Calculations on a shorted capacitor of polar (Pca21) Hf0.5Zr0.5O2 (001) between W(110) electrodes (8 cation planes thick, ordered alloy, bcc W strained to fit the film, abrupt single-domain model, polarization counted from cubic fluorite, with Y in place of all the outermost cations and 1/2 O removed for each outermost cation at its top interface, polarized away from the top interface, at the interface that the polarization points toward) with r²SCAN+rVV10 (remark: not checked against measurements) yield a number of contacts per unit area between film Hf and electrode W atoms of 13.9 per nm², a smallest interatomic separation between film-side Hf and electrode-side W of 2.87 angstrom and an average Hf–W contact length (Hf in the film, W in the electrode) of 3.26 angstrom.